First-principles data

Se substituting for P (next to 1 Al and 3 Ga) in Ga6AlP2As5 (Cm) (1 in 6) was studied in PET-OMat-S (machine-learned potential), where its energy of substitution equals -0.07 eV. A mercury dopant on a zinc site in rhombohedral ScZr2Rh4Zn (R-3m, rhombohedral) (1 out of 4) was studied in N12 (remark: doubtful: it includes the strain energy of another functional's geometry), where its energy of substitution equals 0.67 eV.